DFT results

Compound	Case	Method	Remark	Result
magnesium aluminate spinel	Nb-for-Al substitution (Nb_Al)	DD-RSH-CAM	less sure for a partly filled d or f shell; the host's gap may be too wide	(+1/+2) CTL above the VBM 4.47 eV; (+1/+2) CTL below the CBM 4.76 eV; (0/+1) CTL above the VBM 5.81 eV; (0/+1) CTL below the CBM 3.42 eV; (−1/0) CTL above the VBM 7.13 eV; (−1/0) CTL below the CBM 2.10 eV
CH3CH* + O* -> CH2CH* + OH* on Ir (100)	-	rev-vdW-DF2	not checked against measurements	reaction energy for separately adsorbed reactants and products -0.53 eV